formula & space group & functional & heat of formation [eV atom⁻¹] \\
\hline
Al4Ru & Cm & r2SCAN & -0.44 \\
TmPd2Si2 & I4/mmm & r2SCAN & -0.96 \\
C16H14O5 & P-1 & r2SCAN+rVV10 & -0.23 \\
ScMgCa2Se4 & P2/m & r2SCAN & -1.93 \\
NbNiPt5 & P4/mmm & r2SCAN & -0.42 \\
TaSnYb2O6 & C2/m & r2SCAN & -2.81 \\
Cs4Ag2SbP & Amm2 & r2SCAN+rVV10 & -0.47 \\
Al2CuNi & P4/mmm & r2SCAN & -0.47 \\
Ni4YbP2 & P42/mnm & r2SCAN & -0.82 \\
Rb2AgAmBr6 & C2/m & r2SCAN+rVV10 & -1.63 \\
Ir2NiBa & R-3m & r2SCAN & -0.17 \\
Zn4La5Ba & P4/mmm & r2SCAN & -0.23 \\
PtAc2RaO5 & P4/mbm & r2SCAN & -2.82 \\
SrPu(BO3)2 & R-3 & r2SCAN & -3.07 \\
AcFrO2 & P63/mmc & r2SCAN & -2.68 \\
RuNi3Y2P4 & P-4m2 & r2SCAN & -1.04 \\
Bi2VTi4 & I4/mcm & r2SCAN & -0.22 \\
Ir5RhW2 & Amm2 & r2SCAN & -0.36 \\
TaPu2Ca3N6 & C2/m & r2SCAN & -1.47 \\
LaSiB & P-6m2 & r2SCAN & -0.63 \\
SnGa7 & Fm-3m & r2SCAN & 0.19 \\
C6H18Cl3InO3S3 & P-1 & r2SCAN+rVV10 & -0.46 \\
NiCo2Si2 & Pmma & r2SCAN & -0.36 \\
SnP & P4/mmm & r2SCAN & 0.01 \\
Pt2V3Ta3 & Pmm2 & r2SCAN & -0.46 \\
Ca5As3F & I4/mcm & r2SCAN & -1.86 \\
Sn2RuZr6 & P-62m & r2SCAN & -0.51 \\
SrTl2GeI6 & R3 & r2SCAN+rVV10 & -0.90 \\
AlPd3Y3 & Cmcm & r2SCAN & -0.88 \\
Zn5Tm & P63/mmc & r2SCAN & -0.31 \\
Pt3Hg2O8 & R-3m & r2SCAN & -0.57 \\
IrCa3 & Pnma & r2SCAN & -0.33 \\